Calculated properties

Ho₁₀In₃Bi₃ (P6̄2m); r²SCAN+rVV10; formation enthalpy: -0.7 eV per atom
Mg6MnS8 (Fm-3m); r2SCAN; formation enthalpy: -1.5 eV per atom
Pd₂Bi (Cmc2₁); r²SCAN+rVV10; formation enthalpy: -0.2 eV per atom
Cu₂CdSiTe₂S₂ (C2); r2SCAN; formation enthalpy: -0.4 eV per atom
FeIrO4 (Cmmm); r2SCAN; formation enthalpy: -1.2 eV per atom
YCo₃Ni₂ (Cmmm); r2SCAN; formation enthalpy: -0.1 eV per atom
Lu2ZrN2 (Immm); r2SCAN; formation enthalpy: -1.5 eV per atom
CeHf₇O₁₆ (P1); r2SCAN; formation enthalpy: -3.7 eV per atom
CaCu6O8 (Fm-3m); r²SCAN+U; formation enthalpy: -1.0 eV per atom
FeCoB₂ (Pmc2₁); r2SCAN; formation enthalpy: -0.2 eV per atom
AlVO4 (P3121); r2SCAN; formation enthalpy: -2.8 eV per atom
Zr₈O₂N₃ (C2/m); r2SCAN; formation enthalpy: -1.8 eV per atom